DFT results

NbRh3 [Pm-3m], Pt substituting for Rh, 8.33% Pt by DFT (r2SCAN) → lattice constant a 3.874 Å, mean distance from the doped site to its 12 nearest neighbours 2.755 Å, change in volume per atom 0.610 %
K$_{4}$SnO$_{4}$ (potassium orthostannate) [P$\bar{1}$], Ca$_{\mathrm{K}}$ (site 4 of 4), 1 in 16 by DFT (r2SCAN) → lattice constant a 6.601 Å, lattice constant b 6.463 Å, lattice constant c 9.677 Å, mean distance from the doped site to its 5 nearest neighbours 2.396 Å, change in volume per atom -1.520 %
ordered Ba$_{0.5}$Sr$_{0.5}$WO$_{4}$ [I$\bar{4}$m2] by hybrid DFT (HSE06) → lattice constant a 7.887 Å, lattice constant c 7.042 Å, density 5.463 g/cm³, mean distance to the nearest neighbour 1.916 Å, shortest distance between two atoms 1.770 Å
RbAgBr$_{3}$ [I4/m] by DFT (r2SCAN) → lattice constant a 7.575 Å, lattice constant c 10.94 Å
HfZrVTe$_{6}$ [R3] by r2SCAN+D3(BJ) → lattice constant a 6.703 Å, lattice constant c 20.05 Å, density 6.935 g/cm³, mean distance to the nearest neighbour 2.801 Å, mean distance from Te to its 3 nearest neighbours 2.838 Å
Ta$_{2}$GaC [R3m] by DFT (r2SCAN) → lattice constant a 3.090 Å, lattice constant c 20.57 Å
Ca$_{8}$As$_{5}$Se [I$\bar{4}$] by DFT (r2SCAN) → lattice constant a 8.911 Å, lattice constant c 8.927 Å
ordered Si$_{0.5}$Ge$_{0.5}$ [C2], As$_{\mathrm{Ge}}$ (site 2 of 3), 1 in 15 by DFT (r2SCAN) → lattice constant a 12.37 Å, lattice constant b 5.542 Å, lattice constant c 8.777 Å, mean distance from the doped site to its 4 nearest neighbours 2.481 Å, change in volume per atom -0.122 %
Ga$_{5}$AlAs$_{6}$ [P31m] by DFT (r2SCAN) → lattice constant a 6.921 Å, lattice constant c 6.588 Å
LiCuIn2Se4 [I-42m] by DFT (r2SCAN) → lattice constant a 5.871 Å, lattice constant c 11.74 Å
Ti$_{3}$MoSi$_{4}$ [Cmc2$_{1}$], Ge$_{\mathrm{Si}}$ (site 3 of 3), 6.25% Ge by DFT (r2SCAN) → lattice constant a 7.337 Å, lattice constant b 9.906 Å, lattice constant c 6.409 Å, mean distance from the doped site to its 9 nearest neighbours 2.602 Å, change in volume per atom 0.539 %
Nb$_{5}$WC$_{2}$N$_{4}$ [Imm2], Ti$_{\mathrm{Nb}}$ (site 1 of 3), 1 in 10 by DFT (r2SCAN) → lattice constant a 2.958 Å, lattice constant b 17.09 Å, lattice constant c 5.125 Å, mean distance from the doped site to its 6 nearest neighbours 2.221 Å, change in volume per atom -0.788 %